At the PBEsol on HSE06 geometries level, a vacancy of C next to a vacancy of Si in 4H-SiC (space group P63mc) (4H polytype, charge 0, spin 1, on the hexagonal site of Si and the quasi-cubic site of C, about Cs symmetry) (remark: the ground state is unsure) shows a net spin on all the C atoms of 1.80 electrons and a net spin on all the Si atoms of 0.20 electrons.